Crystal  Space group  Case  lab value  Functional  Remark  Calculated band gap E<sub>g</sub> [eV]
ordered Rb<sub>1.5</sub>K<sub>1.5</sub>TeF  Fmmm  -  -  r²SCAN0  -  4.0
Cd2SrO3  P-3m1  -  -  HSE  -  2.2
Cu<sub>3</sub>ZrS<sub>4</sub>  P-43m  using the TiCu<sub>3</sub>S<sub>4</sub> cell parameters  -  optB88-vdW  -  0.0
Na<sub>3</sub>Fr<sub>2</sub>Cl<sub>5</sub>  C2/m  -  -  HISS  -  6.3
InCuAgMg  F-43m  -  -  HISS+SOC  -  0.0
ordered RbLiSe<sub>0.5</sub>Te<sub>0.5</sub>  P4mm  -  -  TPSSh  -  3.1
PtFeO<sub>3</sub>  R-3  -  -  HSE  not the ground state  0.0
PdRhSc<sub>2</sub>  Fm-3m  -  -  GGA-PBEsol  -  0.0
ordered Cs<sub>0.5</sub>K<sub>0.5</sub>NaSe  P4mm  -  -  LDA  -  1.7
PbMgLi<sub>2</sub>Se<sub>3</sub>S  P1  -  -  HSE  -  2.0
NaICl2  C2/c  -  -  HSE  -  2.8
Nb2V2CN3  P3m1  -  -  LDA  -  0.0
BiY<sub>2</sub>SbTe<sub>6</sub>  Pm  -  -  DD-RSH-CAM+SOC  -  0.5
In<sub>3</sub>Ga<sub>2</sub>As<sub>2</sub>Bi<sub>3</sub>  R3m  using the In<sub>3</sub>Ga<sub>2</sub>As<sub>2</sub>Sb<sub>3</sub> cell parameters  -  HSE  -  0.0
Fr<sub>3</sub>HF<sub>2</sub>  P-3m1  -  -  HSE  -  3.5
Mo<sub>3</sub>TiSi<sub>2</sub>C<sub>6</sub>  P3m1  uniaxial strain ε = -0.75% along [0001]  -  GGA-PBEsol  -  0.0
VSe  P6<sub>3</sub>/mmc  uniaxial strain ε = -2% along [0001]  -  HSE  not the ground state; doubtful  1.0
Zn<sub>2</sub>AuMg  I4/mmm  using the MgPdZn<sub>2</sub> cell parameters  -  optB86b-vdW  -  0.0
ordered In<sub>0.25</sub>Ga<sub>0.25</sub>Al<sub>0.5</sub>P  P-42m  -  -  RS-DDH  -  2.2
AlCu  P21/m  -  AlCu (C2/m): band gap 0 eV (metallic, no gap)  HSE  -  0.0
Sc2Ru3Ir  R-3m  -  -  HSE  -  0.0
ordered Sn<sub>0.1</sub>Ge<sub>0.3</sub>Si<sub>0.6</sub>  I-4m2  -  -  GGA-PBEsol  -  0.2
Si<sub>7</sub>C  Pmm2  -  -  HSE  -  0.0
InAg<sub>3</sub>Ba<sub>2</sub>  Cm  -  -  HSE  -  0.0